DFT results

Within HSE, Pd3Be (Cmcm) (remark: not checked against measurements) is found to have a ρ₀λ product along a (constant mean free path approximation) of 9.84 ×10⁻¹⁶ Ω m², a (ρ₀λ)_b, constant mean free path of 12.5 ×10⁻¹⁶ Ω m², a ρλ along the c axis at constant λ of 14.5 ×10⁻¹⁶ Ω m² and a (ρ₀λ)_avg, average over transport directions, constant mean free path of 12.0 ×10⁻¹⁶ Ω m².